Calculated properties

With RS-DDH, we obtain for a phosphorus-on-oxygen substitution in BaB₂GeO₆ in R3̄ (1 in 24) a calculated widest gap near the Fermi level of 4.000 eV, a calculated gap between filled and empty levels of 4.000 eV, a net spin moment of the cell of 1 μB and a largest spin moment on one atom of 0.308 μB.
Calculations on PbCdSn₂Se₂S₂ in C2/m with CAM-B3LYP (remark: doubtful: it includes the strain energy of another functional's geometry) yield an energy of mixing from PbCdSn2Se4 and PbCdSn2S4 in the C2/m structure of 2.718 meV/atom.
With HSE12s, we obtain for an arsenic-on-sulfur substitution (site 1 of 8) in Hf₂ZrNbS₈ in P3m1 (1 in 24) a density of states within about 0.4 eV of the Fermi level of 0.242 states/eV per atom.
With r²SCAN+rVV10+SOC, we obtain for YPd₂Au₈(100) in C2/m (14.4 Å film) a calculated band gap of 0.0 eV.
Calculations on a sodium-on-indium substitution in chalcopyrite copper indium diselenide (1 in 8) with HSE06 hybrid DFT (remark: doubtful: it includes the strain energy of another functional's geometry) yield a substitution energy of 1.4 eV.
Calculations on neutral interstitial copper in InGa₆As₇ in R3 (28-atom cell) with r2SCAN meta-GGA yield a largest shift of a host atom of 0.085 Å.
Calculations on PtSe2 in R-3m with HSE06+D3 yield a lattice constant a of 3.680 Å, a lattice constant c of 17.34 Å, a density of 8.647 g/cm³, a mean distance to the nearest neighbour of 2.493 Å and a mean spacing of the layers of 5.780 Å. Measurements on PtSe2 (P-3m1) find a density of 9.53 g/cm³.
With r2SCAN meta-GGA, we obtain for TaRh₆Pt₅(010) in Cmmm (17.4 Å film) a surface energy of 2.2 J/m².
With MACE-MPA-0 (machine-learned potential), we obtain for Zr₅NbBC₄ in C2/m a bulk modulus of 218 GPa.
Calculations on La₃Zn₂Ga in Cmmm with r2SCAN meta-GGA yield a lattice constant a of 5.309 Å, a lattice constant b of 15.98 Å and a lattice constant c of 3.770 Å.
Calculations on lithium superoxide(001) in Pbca (3.7 Å film) with HSE06 hybrid DFT yield a calculated band gap of 2.5 eV.
With PBEsol+D3(BJ), we obtain for a germanium-on-boron substitution in AlBN₂ in P3m1 (1 in 9) a net spin moment of the cell of 0.993 μB and a largest spin moment on one atom of 0.255 μB.